Simulation summary

Ga2AlP3 [P3m1, #156], lattice parameters set to Ga2AlAs3 values by GW (G0W0 from PBE) → computed energy band gap 1.50 eV
MnFeNi6 [P4/mmm, #123], +1% (100) biaxial strain by DFT-PBEsol → computed energy band gap 0.00 eV
Pb3Ge7C2 [Cm] by optB86b-vdW → computed energy band gap 0.00 eV
ordered CoNiSn0.5Si3.5 [Fmm2, #42] by DFT-PBE → computed energy band gap 0.00 eV
Mg3Sb2 [P-3m1], -1.6% uniaxial strain along [0001] by DFT-PBEsol → computed energy band gap 0.00 eV [experimental value: unstrained Mg3Sb2 (hexagonal, P-3m1): band gap 0.82 eV]
YScAl2N4 [Pmm2, #25], uniaxial strain ∥ [100]: -4.5%, transverse dimensions constant by DFT-PBEsol → computed energy band gap 0.55 eV
MgCd2PAs [P3m1, #156] by DFT-PBEsol (remark: doubtful: the gap is so narrow that the bands may be crossed or inverted) → computed energy band gap 0.12 eV
Ta2TiC3 [P-3m1, #164], +3% [0001] uniaxial strain by DFT-r2SCAN → computed energy band gap 0.00 eV
ordered In0.75Ga0.25Se0.75S0.25 [P3m1, #156], pressure: 8 GPa by HSE06@PBE → computed energy band gap 1.31 eV
rock-salt SmO, pressure: 6 GPa by DFT-PBE → computed energy band gap 0.00 eV
diopside (calcium magnesium disilicate) [C2/c, #15], -1% (001) biaxial strain by HSE06@PBE → computed energy band gap 7.35 eV
Co2Al5 [C2/m], +2.4% biaxial strain in the (100) plane, other dimensions held by rev-vdW-DF2 → computed energy band gap 0.00 eV